{"compound": "Au2InBi2", "space_group": "P63/mmc, #194", "method": "BLYP", "N(E) within ~0.2 eV of E_F [states/eV per atom]": 0.377}
{"compound": "As2S2Te", "space_group": "I4/mmm", "system": "on the lattice of Sb2S2Te", "method": "r2SCAN", "N(E) within ~0.2 eV of E_F [states/eV per atom]": 0.419}
{"compound": "perovskite-type Mn4C", "system": "+3.6% uniaxial strain along [001]", "method": "PBEsol", "remark": "doubtful", "N(E) within ~0.2 eV of E_F [states/eV per atom]": 0.831, "maximum atom-resolved spin moment [μ_B]": 3.234, "magnetocrystalline anisotropy energy (MAE, easy axis positive) [meV atom⁻¹]": -0.017, "MCA energy density (+ easy axis, − easy plane) [MJ/m³]": -0.251, "orbital contribution to the magnetic moment of the most magnetic element [μ_B]": 0.021, "ΔE vs. the undeformed cell [meV atom⁻¹]": 19.27}
{"compound": "Ir2Ni2Ge3Si", "space_group": "Pm", "method": "rSCAN", "N(E) within ~0.2 eV of E_F [states/eV per atom]": 0.234}
{"compound": "MgPtNiIn", "space_group": "F-43m, #216", "system": "at 4 GPa", "method": "PBEsol", "N(E) within ~0.2 eV of E_F [states/eV per atom]": 0.496, "mean Fermi speed [10⁵ m/s]": 6.828}
{"compound": "MoAgPt", "space_group": "Cmmm, #65", "method": "r2SCAN", "N(E) within ~0.2 eV of E_F [states/eV per atom]": 0.715, "Voigt–Reuss–Hill shear modulus [GPa]": 73.36, "Hill-averaged Young's modulus [GPa]": 195.6, "ν_VRH": 0.333, "polycrystalline P-wave velocity [km s⁻¹]": 4.585, "polycrystalline transverse sound velocity [km s⁻¹]": 2.293}
{"compound": "CoRhAl", "space_group": "P3m1", "method": "LDA", "N(E) within ~0.2 eV of E_F [states/eV per atom]": 1.002, "spin polarization P close to the Fermi level [%]": -15.28, "maximum atom-resolved spin moment [μ_B]": 1.736}
{"compound": "TiV3In2Ge2", "space_group": "P3m1, #156", "method": "LDA", "N(E) within ~0.2 eV of E_F [states/eV per atom]": 0.821}